Calculated properties

r2SCAN predicts that C2SiV3 (P63/mmc) has a density of electronic states at εF of 0.64 per eV per atom.
r2SCAN predicts that Sc3C2 (R-3c) has a density of electronic states at εF of 0.60 per eV per atom.